First-principles data

clean (001) surface of C54-type TiSi$_2$, MoCl5 adsorbed on a full inhibitor layer of (dimethylamino)trimethylsilane (bound by SiMe3(NMe2) → SiC3H9* + C2H6N*; 1.3 per nm²), 1.57 nm² cell
functional: r2SCAN+rVV10
remark: the slab has a lower form
closest Cl···Ti contact, Cl of the molecule to Ti of the surface: 2.34 Å
closest Mo···Si contact, Mo of the molecule to Si of the surface: 2.50 Å
elevation of the precursor's Mo above the highest non-hydrogen atom of the undisturbed layer: -1.4 Å
sum of the Bader net atomic charges over the adsorbed molecule: -2.02 e